Computed values

clean C54-TiSi2(001), surface Ti atom (bonded to 8 Si, and to F of the adsorbate; 0.1 Å above the adsorbate-free surface's top heavy atom; one of 2 alike) beside intact adsorbed BF3, coverage 0.64 per nm² by PBEsol ΔSCF on r²SCAN+rVV10 geometries (remark: its lab check passed, but had no case like this; the thin slab distorts; the surface is metastable, as it has a lower form) → titanium 2p3/2 core-electron binding energy shift (ΔCEBE) from the same level in the substrate 0.72 eV